Simulation summary

PBE predicts that triclinic CdZnTe₂ (space group P1, triclinic) has a calculated largest spacing between adjacent energy levels near the Fermi level of 0.974 eV and a calculated E_LUMO − E_HOMO of 0.974 eV. PBE predicts that orthorhombic SrPtSb₃ (space group Fmm2, orthorhombic) has an a of 7.536 Å, a lattice parameter b of 7.542 Å, a cell parameter along the c axis of 9.776 Å, a density ρ of 7.746 g/cc, a mean nearest-neighbour distance of 2.852 Å and an average distance d_avg from Sr to the 18 nearest atoms of 3.783 Å.